Calculated properties

Task: estimate the DFT-PBEsol result for ordered Cd0.75Hg0.25Te (No. 215).
Answer: unit cell dimension a 6.501 Å, mass density 6.334 g/cm^3, average nearest-neighbour interatomic distance 2.814 Å, minimum distance from Hg to its nearest neighbors 2.825 Å and maximum first-shell bond length around mercury 2.825 Å

Task: estimate the SevenNet-0 (machine-learned potential) result for ordered Ba0.5Sr0.5ZrO3 (No. 121).
Answer: lowest optical phonon frequency at Γ (imaginary shown as negative) -55.89 1/cm

Task: estimate the MACE-MPA-0 (machine-learned potential) result for Ta2S5 (Cmmm).
Answer: cell volume per atom 25 Å3/atom

Q: What does DFT-PBEsol give for YH2Cl (No. 191)?
A: The E_f is -1.3 eV per atom.

Task: estimate the MACE-MPA-0+D3(BJ) (machine-learned potential) result for orthorhombic diantimony triselenide ((100)-plane biaxial strain: -2.25%).
Answer: strain energy 5.165 meV per atom and mean in-plane stress σ∥ (positive = tensile) -1.355 GPa

Q: What does DFT-PBEsol give for B2 ruthenium monosilicide ([001], [110] shear strain component = +2.4%)?
A: The strain energy is 1.348 meV per atom and the shear stress is 1.654 GPa.

Q: What does DFT (LDA) give for As3Se2S (No. 164)?
A: The cell volume per atom is 20 Å3/atom.

Q: What does r2SCAN+rVV10 give for LaLuTa2S8 (Cm)?
A: The cell volume per atom is 23 Å3/atom.

Q: What does DFT-r2SCAN give for NiAg3B2O6 (No. 14)?
A: The maximum local spin moment is 1.740 μB.

Q: What does DFT (LDA) give for hcp Au (P63/mmc)?
A: The ⟨vF⟩ is 12.24 10⁵ m/s.

Q: What does DFT-PBEsol give for Nb4TaZrN6 (No. 156)?
A: The E_f is -1.4 eV per atom.

Task: estimate the B3LYP result for Al2InY2N5 (No. 160).
Answer: calculated band gap 2.1 eV

Task: estimate the PET-OMAD-S (machine-learned potential) result for Al2GaSb3 (No. 156).
Answer: lowest optical phonon frequency at Γ (imaginary shown as negative) 43.38 1/cm

Task: estimate the DFT-PBEsol result for Ga3AsSb2 (No. 119).
Answer: cell volume per atom 27 Å3/atom

Q: What does PBE+D3(BJ) give for 3R-MoSSe (R3m) (-2% uniaxial strain along [11-20])?
A: The lowest optical phonon frequency at Γ (imaginary shown as negative) is 206.0 1/cm, the ε∞ (isotropic average) is 13.99 and the direction-averaged n(0) is 3.740.

Q: What does PET-OMAD-S (machine-learned potential) give for NbWTi2O8 (P2/m) (-1% biaxial strain in the (010) plane)?
A: The strain energy is 2.541 meV per atom and the mean in-plane stress σ∥ (positive = tensile) is -3.822 GPa.

Q: What does DFT-PBE give for Pb3S2Se (No. 139)?
A: The hole effective mass mh* harmonically averaged over directions is 0.126 m0.

Q: What does MS2 give for yttrium orthotantalate (YTaO4) (No. 115) (remark: doubtful)?
A: The CBM effective mass is 0.71 m0.

Q: What does DFT-PBE give for CrZrN2 (No. 164) (remark: not the ground state)?
A: The electronic DOS in a window of about ±0.2 eV centered on the Fermi energy is 0.338 states/eV per atom, the ⟨vF⟩ is 3.247 10⁵ m/s, the spin polarization near EF is 45.29 % and the maximum local spin moment is 2.182 μB.

Task: estimate the DFT-PBE result for zinc silicon nitride (ZnSiN2) (No. 156).
Answer: CBM effective mass 0.21 m0

Q: What does LAK give for Hf2SnBaO6 (No. 123)?
A: The cell volume per atom is 14 Å3/atom.

Q: What does DFT-PBEsol give for ordered In0.5Al0.5Sb (No. 31) ((100)-plane biaxial strain: -0.75%)?
A: The calculated lowest direct bandgap is 0.460 eV.

Task: estimate the HSE06@PBE result for PbHfBa2O6 (No. 123) ((001) in-plane biaxial strain of +1.5%, no out-of-plane cell relaxation).
Answer: calculated lowest direct bandgap 2.031 eV

Q: What does MACE-MPA-0 (machine-learned potential) give for Hg6S5Se (No. 164) (remark: without LO-TO splitting)?
A: The highest Γ-point phonon frequency is 209 1/cm.